Simulation summary

r2SCAN+rVV10 run on Rb2KTlI4 (P2/m) finished: closest K–I contact distance = 3.51 Å, closest Tl–I contact distance = 3.51 Å, closest Rb–I contact distance = 3.63 Å
r2SCAN run on V2TaB (Cmcm) finished: closest V–B contact distance = 2.24 Å, closest Ta–B contact distance = 2.47 Å
r2SCAN run on Zn5AgSr6 (Cmmm) finished: closest Sr–Zn contact distance = 3.31 Å, closest Sr–Ag contact distance = 3.36 Å
r2SCAN run on MgLaON (Pca2_1) finished: closest Mg–O contact distance = 1.96 Å, closest Mg–N contact distance = 2.13 Å, closest La–O contact distance = 2.42 Å
r2SCAN+rVV10 run on Sr2Sb3 (P2_1/c) finished: shortest Sb–Sb distance = 2.89 Å, closest Sr–Sb contact distance = 3.33 Å
r2SCAN run on GaZn2PtRh4 (P4/mmm) finished: closest Rh–Ga contact distance = 2.56 Å, closest Rh–Zn contact distance = 2.56 Å, closest Rh–Pt contact distance = 2.68 Å
r2SCAN+rVV10 run on TiCs2Se3 (Cmcm) finished: closest Ti–Se contact distance = 2.36 Å, closest Cs–Se contact distance = 3.58 Å
r2SCAN run on Ti2Y2O7 (P2_1) finished: closest Ti–O contact distance = 1.77 Å, closest Y–O contact distance = 2.21 Å
r2SCAN+rVV10 run on HgAgLiI4 (I-4) finished: closest Li–I contact distance = 2.75 Å, closest Ag–I contact distance = 2.82 Å, closest Hg–I contact distance = 2.83 Å
r2SCAN run on NpTlRb2F8 (I-4m2) finished: closest Np–F contact distance = 2.19 Å, closest Tl–F contact distance = 2.81 Å, closest Rb–F contact distance = 2.82 Å
r2SCAN run on NiZr3Sc3Te2 (P-62m) finished: closest Sc–Ni contact distance = 2.59 Å, closest Zr–Te contact distance = 2.98 Å
r2SCAN run on Zr2VSe4 (C2/m) finished: closest V–Se contact distance = 2.59 Å, closest Zr–Se contact distance = 2.68 Å